At the r2SCAN+rVV10 level, PrAgAsP (space group Pnma) shows a bulk modulus B of 88 GPa.

According to r2SCAN meta-GGA, Cu1 Dy1 Ga1 (space group C2/m) has a heat of formation of -0.56 eV atom⁻¹.

At the r2SCAN meta-GGA level, the (001) Mn1 O4 V1 surface (space group Imma) shows an E_ads of H2O (this calculation's functional) of -0.72 eV, an E_ads of NH3 (this calculation's functional) of -0.92 eV and a H2O adsorption energy minus NH3 adsorption energy with the DFT functional chosen for this attempt of 0.21 eV.

According to r2SCAN meta-GGA, Y2Sc4O9 (space group P-3c1) has a shear modulus of 77 GPa and a Young's modulus of 202 GPa.

According to HSE06 hybrid DFT, Li1 Te2 Tl1 (space group I-42d) has a computed smallest direct gap of 1.43 eV.

At the r2SCAN+rVV10 level, Cs3(CO3)Cl (space group Pnma) shows a volume per atom of 26.3 Å³ per atom.

According to r2SCAN meta-GGA, Ti4AgGaC2 (space group P-6m2) has a shear modulus of 79 GPa and a Young's modulus of 200 GPa.

According to r2SCAN meta-GGA, La1 Pd12 (space group I4/mmm) has a bulk modulus B of 157 GPa.